Simulation summary

Calculations on a 2D form of ordered Zr₀.₅Ti₀.₅SSe (uniaxial ΔL/L0 = +0.5% along the in-plane direction orthogonal to a shortest lattice vector) with GFN1-xTB (tight binding) yield a strain energy per atom of 0.133 meV per atom and a 2D uniaxial stress σ (positive in tension) of 0.223 N/m.

With GGA-PBEsol, we obtain for NaMgVO₄ (space group Cmcm) (uniaxial [001] strain of -1%) a volume of 11.8 Å^3/atom.

With GGA-PBEsol, we obtain for ordered Cd₀.₇₅Zn₀.₂₅Se (space group P3m1) ([112̄0]–[11̄00] shear strain: +1.5%) a me* of 0.05 m_0.

With GGA-PBEsol, we obtain for ordered GeS₀.₅Se₀.₅ (space group P4/mmm) a C44 of 26.51 GPa, a VRH Poisson's ratio of 0.212, a longitudinal sound speed in the polycrystalline material of 4.993 km/s, a polycrystalline transverse sound velocity of 3.018 km/s and a Debye characteristic temperature from elastic data of 360.1 K.

With GGA-PBEsol, we obtain for a 2D form of ZrSSe a me* of 0.39 m_0.

With mBJ, we obtain for K₆Si₂O₇ (space group P2₁/c) (+2.4% uniaxial deformation along [010], cell otherwise fixed) a calculated VBM–CBM gap of 6.68 eV.

Calculations on SnSi₂Ge₃ (space group Imm2) (uniaxial [001] strain of -0.5%) with GGA-PBEsol yield a strain energy per atom of 0.177 meV per atom and an axial stress under uniaxial loading (tensile positive) of -0.446 GPa.

With rigid-ion Morse (force field), we obtain for Zn₂Sc₂O₅ (space group P6₃/mmc) (biaxially strained by -2.25% in the (112̄0) plane) a strain energy per atom of 7.552 meV per atom and a mean in-plane stress σ∥ (positive = tensile) of -4.311 GPa.

Calculations on BaTiO3 (space group I4/m) (+2% biaxial strain in the (001) plane, other dimensions held) with PET-OMat-S (machine-learned potential) yield a strain energy per atom of 4.913 meV per atom and a mean in-plane stress σ∥ (positive = tensile) of 2.225 GPa.

Calculations on PdCoSe₂ (space group R3̄m) (biaxially strained by -2.4% in the (0001) plane) with GGA-PBE yield a strain along the (0001) plane normal of 1.346 %.

With RPBE, we obtain for ZrRuGe₂Si₂ (space group C2) (remark: doubtful) an electronic density of states near the Fermi level (within about 0.2 eV) of 0.226 states/eV per atom.

With r²SCAN, we obtain for Ga₃N₂P (space group P3m1) a unit cell dimension a of 3.400 Å, a c-axis lattice parameter of 16.88 Å, a calculated density of 5.271 g/cc, a mean nearest-neighbour distance of 2.027 Å, a shortest center-to-vertex distance in the N coordination polyhedron of 1.946 Å and a longest N bond length in the first coordination shell of 2.049 Å.